{"compound": "CdIn4P4S", "space_group": "R3m", "method": "PBEsol+D3", "m_e* [m₀]": 0.06}
{"compound": "Rb2K2AuBr2Cl", "space_group": "P2/m", "method": "r2SCAN meta-GGA", "m_e* [m₀]": 0.70}
{"compound": "B2SbAs", "space_group": "Cm", "method": "HSE12s", "remark": "doubtful", "m_e* [m₀]": 0.32}
{"compound": "CdZn6Se7", "space_group": "R3m", "method": "vdW-DF", "m_e* [m₀]": 0.11}